compound; space group; method; quadrupole coupling size (La) [MHz]; highest NQR line (La) [MHz]; field gradient Vzz (Zn) [×10²¹ V/m²]; field gradient's asymmetry (Zn); quadrupole coupling size (Zn) [MHz]; highest NQR line (Zn) [MHz]
ZnLa2Ca; P4/mmm; DFT (r2SCAN); 32.9; 7.04; 0.29; 0.00; 0.841; 0.252